Simulation summary

An F atom (bonded to Hf of the surface) of reacted HF (split into F (on Hf) and H (on O)) on am-HfO2 with a surface F concentration of 6.7 at./nm² (surface coverage 0.84 nm⁻²) was studied in HSE06 ΔSCF on r2SCAN+rVV10 geometries (remark: not checked against measurements; one small patch, and a learned potential made the glass; the surface is metastable, as it has a lower form; other products may be lower), where its F 1s BE shift (reference: F attached to H in HF vapor) equals -4.97 eV. interstitial F at the Σ5 (310)[001] symmetric tilt grain boundary in rock-salt TiN (0.57 nm² per solute atom) was studied in DFT (PBEsol) (remark: not checked against measurements), where its ground-state-site segregation energy from an interstitial site in bulk TiN (negative if energetically favourable) equals -5.22 eV. Within PBEsol + Boltzmann transport with a constant relaxation time, monoclinic La3Cd2As6 (C2/m) (crystal structure from r²SCAN, cell edges b, c, a in order of increasing length) (remark: the same calculation in r2SCAN missed its lab check on Hall coefficients for a constant mean free path; the mean Hall coefficient's sign depends on the scattering that is assumed; so anisotropic that a polycrystal's value can lie far from the mean; numerically unsure, as it hardly conducts in one direction) is found to have a direction-averaged ordinary low-field Hall coefficient R_H at 295 K (negative for electrons) of -1.55 ×10⁻¹⁰ m³/C. The reaction Sn-O + H2O → Sn-OH + H-O of one molecule with one Sn-O bond in amorphous SnO2 (at one 1.97 Å bond picked for a low product, with the attacked Sn bonded to 5 O, and the leaving O to 2 Sn at an angle of 142° to the bond) was studied in PBE0-D3(BJ) on r2SCAN+rVV10 geometries (remark: a learned potential made the glass), where its theoretical supercell bandgap at the Γ point prior to insertion of the molecule equals 3.08 eV and its theoretical zone-center band gap of the supercell with the intact molecule next to the reaction site equals 3.18 eV. Within r2SCAN+rVV10, the reaction OH* + N2H4 → NHNH2* + H2O (surface group's replacement) on wurtzite-phase ZnO(0001) ALD starting surface with 5.6 bridging hydroxyls (OH) per nm² (1.08 nm² supercell) (remark: a more strongly bound state lies off this path; the polar slab has an unscreened field) is found to have a ZPE correction to the activation barrier, relative to the adsorbed state of -0.08 eV and a ZPE shift of the initial-state adsorption energy (before reaction) of 0.04 eV. The Zn_{Ga}-Zn_{Ga} associate in β-Ga2O3 (charge -1, spin 1/2, on the Ga site with 4 O at a mean 1.84 Å and the Ga site with 4 O at a mean 1.84 Å, about Cs symmetry, nucleus: Ga with 6 O at 1.89 to 2.11 Å, 3.54 Å from the atom with the most spin) was studied in PBEsol on HSE06 geometries (remark: the isotropic part lacks core polarization), where its isotropic hf interaction constant a of ⁶⁹Ga equals -7.13 MHz and its Ga-69 dipolar hyperfine constant A_dip (A∥ = A_iso + 2A_dip) equals 0.46 MHz. Within harmonic transition-state theory on rev-vdW-DF2, dissociation of adsorbed Si3H8 into SiH3SiHSiH3* and H* on Si-terminated MoSi2(112) (tetragonal phase) bearing 2.4 (CH3)3CN per nm² (supercell area of 1.65 nm²) (remark: this method missed its lab check on clean surfaces' barriers; the barrier may be too low, as DFT didn't follow the whole path) is found to have a log10 k_fwd (s⁻¹) at 200 °C of 3.9, a log10 k_fwd (s⁻¹) at 300 °C of 5.2, a log10 k_fwd (s⁻¹) at 400 °C of 6.2 and a log10 of the reactive uptake coefficient at 300 °C, excluding site blocking by the layer of -8.1. Within PBEsol ΔSCF on r2SCAN+rVV10 geometries, a C atom (in C2H4O; bonded to H, O and C, and to O of the surface) of reacted MeCHO (turned into C2H5O2 (with OH from the slab, on Ti)) on hydroxylated anatase TiO2(001) at a terminal OH coverage of 4.7 nm⁻² (surface coverage 0.78 nm⁻²) (remark: the real surface's full reconstruction is left out; other products may be lower) is found to have an E_B(C 1s) (adsorbate-free surface E_vac = 0, calibrated to one experimental line) of 293.07 eV. The B_{N}-B_{N} associate in hexagonal BN (at the experimental lattice parameters, charge state -2) was studied in r2SCAN meta-GGA (remark: such values missed their lab check), where its N 1s XPS binding energy shift from the pristine host (initial-state approximation, one atom 2.4 Å away from the defect center) equals -2.73 eV, its N 1s XPS binding energy shift from the pristine host (initial-state approximation, one atom 2.6 Å away from the defect center) equals -1.99 eV, its N 1s XPS binding energy shift from the pristine host (initial-state approximation, one atom 3.3 Å away from the defect center) equals -1.90 eV, its initial-state N 1s core-level shift (CLS) in binding energy vs. pristine bulk, mean over 3 atoms 3.4 Å from the defect centre equals -1.87 eV and its initial-state N 1s core-level shift (CLS) in binding energy vs. pristine bulk, mean over 2 atoms 3.7 Å from the defect centre equals -1.63 eV. The P_{Si}-V_{Si} associate in 4H-SiC (P63mc) (lowest formation energy configuration for each q) was studied in DD-r2SCAN (remark: the spin is unsure; not checked against measurements), where its P_min (q = 0), lowest principal value of the elastic dipole tensor P_ij (P > 0 for expansion) equals -1.6 eV, its intermediate eigenvalue of the elastic dipole tensor in charge state 0 (positive for lattice expansion) equals -0.2 eV and its elastic dipole tensor, max. principal value (q = 0, > 0 for expansion) equals 1.1 eV. the elementary step NiCl2* → NiCl* + Cl* on NiSi(111) (Ni/Si termination, N(CH3)2 precoverage 3.5 nm⁻²) (supercell area of 1.16 nm²) was studied in r2SCAN+rVV10//rev-vdW-DF2 (remark: this method puts whole depositions too far uphill; the layer rearranges into a higher form than its reference, and a lower one may exist; it may split as it lands), where its reaction energy with each species adsorbed separately equals -0.77 eV. The Ga_{Al}-Mg_{Al} associate in 2H-AlN (charge 0, spin 1/2, about Cs symmetry, nucleus: N with 3 Al at 1.84 to 1.88 Å and 1 Mg at 1.99 Å, 3.31 Å from the atom with the most spin, mean of 2 alike) was studied in PBEsol on HSE06 geometries (remark: the sign means little, as η is near 1), where its ¹⁴N NQCC equals 0.56 MHz. Within HSE06 on r2SCAN geometries, an O atom (bonded to 3 In and 1 Ga; 3.38 Å from the defect) at interstitial H (charge -1; as H on metal; nearest metals In at 1.8 Å, In at 2.0 Å, Ga at 3.1 Å, Ga at 3.5 Å and Ga at 3.7 Å) in a-InGaO (In:Ga = 1:1) (remark: such values missed their lab check; a learned potential made the glass; usually not the lowest form at this charge) is found to have an oxygen-17 quadrupolar coupling C_Q of 2.01 MHz. Within HSE06 on r2SCAN geometries, an In atom (bonded to 6 O; 3.95 Å from the defect) at interstitial H (charge -1; as H on metal; nearest metals Zn at 1.8 Å, In at 1.9 Å, In at 2.3 Å, Zn at 2.8 Å and Zn at 3.2 Å) in a-InZnO (In:Zn = 1:2) (remark: such values missed their lab check, which had only other elements; a learned potential made the glass; usually not the lowest form at this charge; includes a lasting rearrangement of the glass) is found to have a ¹¹⁵In quadrupolar coupling constant C_Q of -155 MHz. Within rev-vdW-DF2, AlCl2F on Al-terminated Ni2Al3(10-11) is found to have a minimum Al-Al bond length between adsorbate and surface of 2.52 Å, a nearest-neighbour Cl_ads–Al_surf distance of 2.39 Å, a nearest-neighbour F_ads–Al_surf distance of 1.88 Å, a length of the longest Al-Cl bond within the adsorbed species of 2.35 Å and an adsorbate Al–F bond length of 1.86 Å. the decomposition of RhCl(CO)2* to RhCl(CO)* + CO* on CH3-covered Al/Rh-terminated RhAl(110) at 5.9 CH3/nm² (supercell area of 1.01 nm²) was studied in harmonic transition-state theory on r2SCAN+rVV10//rev-vdW-DF2 (remark: the same calculation in rev-vdW-DF2 missed its lab check on clean surfaces' barriers; any barrier to entering the layer is left out; may be too fast, as any rise to the separated fragments isn't counted), where its log10 of the reactive uptake coefficient at 300 °C, excluding site blocking by the layer equals 0.0. The band of the rock of CH3 bonded to Si (mixed with the antisymmetric Si-C stretch of CH3 bonded to Si; the 3rd highest in wavenumber of 3 such; 2 modes per cell) at the reacting site before the step O-SiMe3* + ZrCl4 → O-ZrCl3* + SiMe3Cl (earlier: SiMe3(NMe2) binds at O-H and loses NMe2 as HNMe2) on OH-terminated α-cristobalite SiO2(101) with 4.9 single Si-OH groups per nm² (1.6 nm² surface cell) was studied in DFT (PBEsol) (remark: not checked against measurements; less sure, as it couples to atoms that were held), where its IR intensity per cell with the field normal to the surface equals 0.1 km/mol. Within HSE06 hybrid DFT, the Au_{Mg} defect in cubic ordered Mg0.25Zn0.75Se (P-43m) (ordered alloy) is found to have a zero-phonon energy for electron capture at a centre of charge 0 of 1.73 eV, a relaxation energy E_rel (electron capture, initial charge 0) of 0.29 eV, an average phonon energy for electron capture in charge state 0 of 20 meV, a Huang–Rhys factor S (lower bound, electron capture, q = 0) of 14.2, a classical barrier for nonradiative electron capture in the 0 charge state of 1.80 eV and an emission peak energy for radiative electron capture in charge state 0 of 1.44 eV. the surface reaction CH3CH(CH3)OH_ads → CH3C(CH3)OH_ads + H_ads on Ir(111) with 7.8 × 10¹⁴ cm⁻² of preadsorbed Cl (supercell area of 1.03 nm²) was studied in rev-vdW-DF2 (remark: this method missed its lab check on clean surfaces' barriers; the barrier may be too high, as the path starts above the reactants' lowest state; the search may have missed a lower arrangement of the layer; the barrier may be too low, as DFT didn't follow the whole path; any barrier to entering the layer is left out), where its transition-state level on the energy profile, with the gas-phase reactant as zero equals 0.18 eV. A Zn atom (neighbours O at 1.86, 1.98 and 2.02 Å; H at 1.63 Å; nearest metal Ga at 2.90 Å; 1.63 Å from the defect) at interstitial H (charge -1; as H on metal; nearest metals Zn at 1.6 Å, In at 1.9 Å, Ga at 2.5 Å, Ga at 3.0 Å and Ga at 3.4 Å) in a-InGaZnO (In:Ga:Zn = 1:1:2) was studied in r2SCAN ΔSCF (remark: not checked against measurements; a learned potential made the glass; usually not the lowest form at this charge; includes a lasting rearrangement of the glass; without the cell's charged background, about 0.2 eV higher per unit of positive charge), where its Zn 2p core-level shift (CLS) from the mean Zn binding energy in the pristine film equals -0.17 eV. anatase-phase TiO2 in which 1 Pb and 2 Ta replace Ti atoms in a cell of 16 formula units (most favorable arrangement found, P1 symmetry, no external stress, a ≤ b in the ideal anatase frame) was studied in DFT-LDA (remark: the same calculation in PBEsol on the r2SCAN+rVV10 structure missed its lab check; the gap is narrow, which makes responses unsure), where its optical dielectric constant along the a axis equals 6.40, its electronic dielectric constant ε_∞ along b equals 6.51 and its high-frequency relative permittivity parallel to the c axis equals 5.83. the reaction SiH3CH3* → CH3* + SiH3* on Si-terminated NbSi2(10-12) precovered with 5.2 I per nm² (1.53 nm² cell) was studied in harmonic transition-state theory on RPBE//rev-vdW-DF2 (remark: the surface itself rearranges; an adsorbed state may be short-lived; the layer rearranges into a higher form than its reference, and a lower one may exist; a lower path, on which other bonds change too, may exist; the reactant is unbound in this method, so this means little), where its log10 k_fwd (s⁻¹) at 200 °C equals -13.8, its log10 k_fwd (s⁻¹) at 300 °C equals -9.7 and its log10 k_fwd (s⁻¹) at 400 °C equals -6.8. Within transition-state theory on RPBE//r2SCAN+rVV10, the reaction GaCl3(g) → GaCl2* + Cl* (dissociative adsorption; GaCl2 goes to the P atom and Cl to the In atom) at two bonded surface atoms (bare In and bare P) on clean InP(110) (1.47 nm² cell) (remark: r2SCAN+rVV10 missed its lab check on barriers) is found to have a log10 of the rate constant in s⁻¹ from the adsorbed state at 400 °C of 8.1, a log10 of the rate constant in s⁻¹ from the adsorbed state at 550 °C of 9.0 and a log10 of the rate constant in s⁻¹ from the adsorbed state at 700 °C of 9.6. The removal of one surface atom as RuBr3(g) on initially unpassivated ruthenium (10-10) surface with bromine adsorbed to an areal density of 4.4 atoms/nm² (0.92 nm² supercell) was studied in RPBE//r2SCAN+rVV10 (remark: not checked against measurements; an upper bound; its electronic state is in doubt; r2SCAN+rVV10's magnetism here may be an artefact), where its E_removal (easiest site found, any ligands from the surface) equals 7.35 eV. Within HSE06+rVV10 on r2SCAN+rVV10 geometries, one Cs atom on free-standing monolayer 1T-HfSe2 with two Se vacancies, one in each face and as close as they can be (remark: not checked against measurements; the empty opening is metastable) is found to have a penetration barrier through the sheet from the landing site of 3.00 eV. Within r2SCAN meta-GGA, H interstitial in amorphous Sn-Zn-O (Sn:Zn = 1:1) (+1 charge, hydroxyl H on an O linked to Zn at 1.98, 2.00, 2.11 Å, next O at 1.87 Å from H) (remark: a learned potential made the glass; this method's wavenumbers just missed their lab check) is found to have a ν_O-H (harmonic) of 3387 1/cm, an O-H bond length of 0.983 Å and a q_Bader(H) of 0.61 e. The recoil ejection of GeH from the surface of Ge(100)-(2×1), with one H on each dimer atom (kick 25° from the outward normal at a random open azimuth to the group GeH as a whole, which has 3 Ge-Ge bonds to the surface and whose Ge lies 1.45 Å below the highest atom, 1.28 nm² cell at 0 K) was studied in HSE06 on r2SCAN geometries (remark: the same calculation in r2SCAN missed its lab check on differences between elements' cohesive energies), where its ΔE for removal of neutral GeH to infinity (all atoms frozen) equals 5.93 eV. Hf diffusion via vacancies in cubic Ni3Si (Pm-3m) (begun from Hf on an Ni site and an Ni vacancy, lowest pair configuration with Hf relocated to an Si site) was studied in r2SCAN meta-GGA, where its q_Bader(Hf) at the transition state equals 1.55 e, its magnetic moment of Hf at the transition state equals 0 μB, its relaxation volume at the saddle point equals 10.9 Å^3, its minimum Hf-Ni distance at the transition state equals 2.49 Å and its minimum Hf-Si distance at the transition state equals 2.63 Å. Within optB88-vdW//rev-vdW-DF2, Ni(tmeda)Cl2 adsorbed on Al/Ni-terminated NiAl(110) precovered with 5.5 C2H5 per nm² (1.64 nm² cell, tmeda: tetramethylethylenediamine) (remark: the same calculation in rev-vdW-DF2 missed its lab check on clean surfaces; the layer has a lower arrangement that the search missed; the search may have missed a lower arrangement of the layer) is found to have an adsorbate binding energy (negative = attractive) of -1.24 eV and an adsorption energy relative to that on the clean surface (positive = destabilized) of 0.53 eV. Within harmonic transition-state theory on RPBE//rev-vdW-DF2, the reaction Mo(PhMe)2* → Mo(cyclo[C(CH2)CHCHCHCHCH])(PhMe)* + H* on Mo(110) precovered with 9.1 NH per nm² (supercell area of 1.75 nm²) (remark: the layer has a lower arrangement that the search missed; the barrier may be too high, as the path starts above the reactants' lowest state; the layer rearranges into a higher form than its reference, and a lower one may exist; may be too fast, as any rise to the separated fragments isn't counted; the reactant is unbound in this method, so this means little) is found to have a log10 k_fwd (s⁻¹) at 200 °C of 4.5, a log10 k_fwd (s⁻¹) at 300 °C of 6.0 and a log10 k_fwd (s⁻¹) at 400 °C of 7.1. Within HSE06 hybrid DFT, the Nb_{Mg} defect in rock-salt MgO (defect charge +1, spin quantum number 1, local symmetry approx. D4h) is found to have an integrated spin density summed over all Mg sites of 0.06 electrons, an integrated spin density summed over all Nb sites of 1.50 electrons and an integrated spin density summed over all O sites of 0.44 electrons. Os diffusion via vacancies in cubic TaC (Fm-3m) (substitutional on the Ta site, paired with V_Ta) was studied in PBEsol on r2SCAN geometries (remark: not checked against measurements; activation energies built on it missed their lab check), where its barrier to long-range 3D migration equals 4.94 eV and its highest saddle-point energy for solute jumps, relative to the most stable solute–vacancy pair equals 3.35 eV.